{"compound": "Sc5SbP4", "space_group": "Immm", "method": "DFT (LDA)", "remark": "doubtful: it includes the strain energy of another functional's geometry", "formation energy [eV atom⁻¹]": -1.4}
{"compound": "PtBiS", "space_group": "P213", "method": "DFT (r2SCAN)", "formation energy [eV atom⁻¹]": -0.4}
{"compound": "N3 V1 Zr2", "space_group": "Amm2", "method": "SevenNet-0 (machine-learned potential)", "formation energy [eV atom⁻¹]": -1.1}
{"compound": "Sn3S2Se", "space_group": "Cmcm", "method": "r²SCAN+rVV10", "formation energy [eV atom⁻¹]": -0.5}
{"compound": "In8 P5 Sb3", "space_group": "Pm", "method": "r²SCAN+SOC", "remark": "doubtful: it includes the strain energy of another functional's geometry", "formation energy [eV atom⁻¹]": -0.3}
{"compound": "Hf2 O6 Ti1", "space_group": "C2/m", "method": "r²SCAN+D3(BJ)-ATM", "remark": "doubtful: it includes the strain energy of another functional's geometry", "formation energy [eV atom⁻¹]": -3.6}
{"compound": "Ag1 Pd5 Se1", "space_group": "P4/mmm", "method": "optB88-vdW", "formation energy [eV atom⁻¹]": -0.1}
{"compound": "Al3 Cu1 Ir1 Ni1 Zr3", "space_group": "P-6", "method": "hybrid DFT (HSE06)", "formation energy [eV atom⁻¹]": -0.8}
{"compound": "I1 K2 Na1 O1", "space_group": "P4/mmm", "method": "DFT (r2SCAN)", "formation energy [eV atom⁻¹]": -1.5}
{"compound": "HgSc2SeTe3", "space_group": "P1", "method": "DFT (PBEsol)", "formation energy [eV atom⁻¹]": -0.7}
{"compound": "Mg1 Pt4 Y1", "space_group": "F-43m", "method": "DFT (LDA)", "formation energy [eV atom⁻¹]": -0.9}
{"compound": "Al1 Li2 O4 Rh1", "space_group": "P2/m", "method": "SevenNet-0 (machine-learned potential)", "formation energy [eV atom⁻¹]": -2.0}
{"compound": "Br1 Ca1 O6 Tl1", "space_group": "P312", "method": "DFT (PBEsol)", "formation energy [eV atom⁻¹]": -0.7}
{"compound": "Lu1 O4 Ta1", "space_group": "I-4m2", "method": "SCAN", "formation energy [eV atom⁻¹]": -3.5}
{"compound": "Ca1 Mg1 Te2", "space_group": "P4/mmm", "method": "DFT (r2SCAN)", "formation energy [eV atom⁻¹]": -1.4}
{"compound": "Al4 S4 Se1 Te1", "space_group": "Cm", "method": "r²SCAN+D3(BJ)", "formation energy [eV atom⁻¹]": -1.1}